Calculated properties

rutile TiO2 with 1 Sc_Ti and 1 Li_i per 8-f.u. cell, lowest arrangement found, stress-free, space group P1, the ideal rutile cell's axes a ≤ b; PBEsol (remark: not checked against measurements; functionals disagree on whether it's polar; the cell is polar, so this may be a frozen ferroelectric's response; undoped rutile TiO2 comes out much too soft; includes local shifts around the defects); ionic polarization P_ion (nominal charges) 6.7 μC/cm²
polar orthorhombic (Pca21) Hf0.5Zr0.5O2, (001) film at +2% biaxial strain, one quasi-random Hf16Zr16O64 cell; LDA (remark: not checked against measurements); unit-cell parameter a 5.302 Å; cell length b 5.097 Å; c-axis length 4.949 Å
peroxide defect formed by hole self-trapping (charge state +2) in amorphous In-Ga-Zn-O (In:Ga:Zn = 3:1:2), on atoms within a few Å of an O site at the top of the valence band, originally bonded to Zn at 1.95 Å, Zn at 2.00 Å, In at 2.08 Å, Zn at 2.39 Å; r2SCAN (remark: a learned potential made the glass; not checked against measurements, and a related check on crystals missed; a single hole may be bound too weakly; one site in one model); (+2/+1) CTL below the CBM 0.51 eV; (+2/+1) CTL above the VBM 0.47 eV
gaseous As(iPr)Cl2; PBE0-D3(BJ); dipole moment of the molecule, μ 2.91 D; HOMO level -7.49 eV; theoretical HOMO-LUMO separation 6.14 eV; zero-point vibrational energy (ZPVE) 253.5 kJ mol⁻¹; standard molar entropy S°_m(298 K) 396 J/(mol K); harmonic wavenumber of the most intense infrared absorption 383 cm⁻¹
an isolated pair of neutral Ar and Ag atoms, lowest electronic state found, head-on collision, by centre-of-mass energy; scalar-relativistic r2SCAN (remark: not checked against measurements); classical turning point at 1 eV 2.192 Å; classical turning point at 3 eV 1.910 Å; classical turning point at 10 eV 1.613 Å; classical turning point at 30 eV 1.342 Å; classical turning point at 100 eV 1.046 Å; classical turning point at 300 eV 0.809 Å
interstitial Ru in Si-rich a-SiN:H (13 at.% H), mean over cells' lowest sites; r2SCAN (remark: not checked against measurements; the glass is a bond-switching model; a charge between them is left out, as it didn't stay on the guest; inside a band); (+4/+2) CTL above the VBM -0.59 eV
antiparallel bilayer of GaSe-type AlTe on InSe in AbbA AccA stacking, sites lettered from the bottom, anions in capitals, strained to a common lattice; rev-vdW-DF2 (remark: not checked against measurements); out-of-plane potential difference (top minus bottom, in vacuum) 121.8 mV
B-substituted GaN in the layered hexagonal phase, kept flat, with B at 16.7% cation-site occupancy, stress-free, one quasi-random Ga40B8N48 cell; PBEsol (remark: not checked against measurements); ΔE relative to wurtzite 391.3 meV per formula unit
single Ru impurity on a lattice site in the uppermost plane of the stepped (211) surface of Ir; rev-vdW-DF2; perpendicular height of ruthenium measured from the outermost atoms of the clean surface -0.01 Å; deviation of the ruthenium atom from the regular lattice position 0.01 Å; nearest-neighbor Ru–Ir distance 2.60 Å; q_Bader(Ru) 0.24 e; maximum host-atom displacement Δr_max 0.02 Å
MnO2 + Cl⁺ + 2e⁻ channel in the electron ionization of gas-phase MnO2Cl; r2SCAN-D4//ωB97X-D3(BJ) (remark: not checked against measurements; a ground state's spin is unsure); 0 K thermochemical limit for the reaction 16.56 eV
Cu [Fm-3m], He migration by the interstitial mechanism; r2SCAN+rVV10 + harmonic transition-state theory on rescaled r2SCAN geometries and vibrations (remark: not checked against measurements; rough, as the barrier is comparable to kT; most of the impurity would be trapped at vacancies, so a measured diffusivity would be lower); log₁₀ D (D in m²/s) at 100 °C -7.7; log₁₀ D (D in m²/s) at 400 °C -7.2; log₁₀ D (D in m²/s) at 800 °C -7.0; diffusion activation energy Q (from the slope of the Arrhenius plot at 400 °C) 0.07 eV; log₁₀[D₀/(m² s⁻¹)] at 400 °C -6.7
Ru(0001), with a full layer of H in fcc hollows, N atom (bonded to 2 C and Zr; one of 3 alike) of intact adsorbed Zr(NMe2)4, coverage 0.99 per nm²; r2SCAN+rVV10 (remark: partly dissociated, with a bond stretched by over 18%; a bond of the surface opens); shortest N–C bond length 1.44 Å; maximum N–C bond length 1.45 Å; nitrogen–zirconium bond length 2.06 Å; height h above the top non-H atom of the adsorbate-free slab 4.0 Å
MgIn [P4/mmm], r2SCAN structure; r2SCAN + SOC; resistivity–mean free path product for transport along a, constant-λ approximation 7.91 ×10⁻¹⁶ Ω m²; c-axis ρ₀λ figure of merit in the constant-mean-free-path approximation 8.81 ×10⁻¹⁶ Ω m²; ρλ product (constant mean free path, from the direction-averaged conductivity) 8.19 ×10⁻¹⁶ Ω m²
YCl2 + HCl abstraction channel of the gas-phase H + YCl3 reaction; PW6B95-D3(BJ)//ωB97X-D3(BJ) (remark: the same calculation in ωB97M-V missed its lab check on activation energies; the saddle lies below the separated products); enthalpy of activation at 298 K (doublet pathway, from separated reactants) 53.0 kJ mol⁻¹
NF3 on the silanol-free α-quartz SiO2(0001) surface terminated by Si–O–Si bridges, coverage 0.70 per nm², intact; r2SCAN+rVV10; q_ads (Bader, net) -0.01 e; vacuum level shift upon adsorption -0.07 eV
Re [P6_3/mmc], shear displacement of 1/3[-12-10] across the (10-11) slip plane; LDA on r2SCAN geometries (remark: not checked against measurements); unstable stacking energy, atoms relaxed laterally as well as along the fault normal 1274 mJ/m²
Si0.5Ge0.5(100)-(2×1), with one F on each dimer atom, etch step F2(g) → F (on its neighbour Si and a further Si) + F (on its neighbour Si), with the surface's Si-Si parted (the first reaction of F2 near the Ge-Si dimer bond of (*Si)2(*SiF)GeF), at a site where one Ge atom starts bonded to F at 1.74, Si at 2.40, Si at 2.41, Si at 2.46 Å, 1.22 nm² cell; transition-state theory on HSE06-D3(BJ)//r2SCAN+rVV10 with a ωB97M-V cluster correction (remark: r2SCAN+rVV10 missed its lab check on barriers; another bond may react more easily; one random arrangement of the alloy; the saddle may be that of another motion); log10 of the reaction rate per free site (s⁻¹) from the gas at 1 Torr and 25 °C 2.3; log10 of the reaction rate per free site (s⁻¹) from the gas at 1 Torr and 250 °C 2.8; log10 of the reaction rate per free site (s⁻¹) from the gas at 1 Torr and 600 °C 3.2
clean (100) surface of TiN, surface N atom (bonded to 5 Ti, and to C of the adsorbate; 0.3 Å above the adsorbate-free surface's top heavy atom) beside intact adsorbed CF3COOH, coverage 0.86 per nm²; RPBE ΔSCF on r2SCAN+rVV10 geometries (remark: its lab check passed, but had no case like this; at best metastable, as a reacted form is lower); binding energy E_b of the nitrogen 1s level with respect to the Fermi energy after calibration to one experimental line 397.64 eV; XPS chemical shift of N 1s from the substrate component 0.42 eV
InP:Mg (F-43m, N_Mg = 6.1×10²⁰ cm⁻³, 3.12% of In sites), periodic array of neutral dopants, at the undoped r2SCAN+rVV10 lattice, no spin-orbit coupling; LAK on r2SCAN geometries (remark: not checked against measurements); E_V − E_F 0.158 eV; conduction band minimum relative to the Fermi level 1.799 eV
wurtzite-structure AlN containing 8.33 at.% calcium and 4.17 at.% tantalum relative to total cations, stress-free, one quasi-random Al42Ca4Ta2N48 cell, uniform polarization reversal through the layered hexagonal structure; HSE06 on r2SCAN+rVV10 geometries (remark: not checked against measurements); transition-state energy for polarization switching, relative to the initial polar state 186.0 meV per formula unit
transition state for C6H5NH2 + cyclo[CH2SiH2CH2SiH2] → C6H5NHSiH2CH2SiH2CH3 in the gas phase, singlet path; second reactant: a molecular model of a carbosilane ring of two Si; surface modeled: a low-k organosilicate; ωB97X-D3(BJ); length of the forming Si–N bond 1.91 Å; Mayer bond order of the developing silicon–nitrogen bond 0.67
perovskite SrTiO3 with 1 Zn for Sr in 4 formula units, stress-free, space group Pm, pseudocubic axes a ≤ b ≤ c, single domain at 0 K and fixed strain; PBEsol (remark: the same calculation in r2SCAN+rVV10 missed its lab check; the cell is polar, so this may be a frozen ferroelectric's response; omits the quantum motion that keeps real SrTiO3 non-polar); mean static dielectric constant ε_0 64.4; a-axis static dielectric constant 66.5; static ε_r along b 103; static dielectric constant along c 23.7
sinoite (Si2N2O), zinc at the silicon position (Zn_Si), in its lowest form at each charge; HSE06 (remark: not checked against measurements); relaxation volume in charge state 0 9.0 Å^3
180° ferroelectric domain wall lying in the (10-10) plane of wurtzite BeO, the zigzag inversion boundary IDB*, at -4% biaxial strain across the polar axis; PBEsol (remark: not checked against measurements); domain wall energy density 266.1 mJ/m²; activation energy per unit area for moving the entire domain wall one step 656.5 mJ/m²; difference in polarization between the domains on either side of the wall 275.1 μC/cm²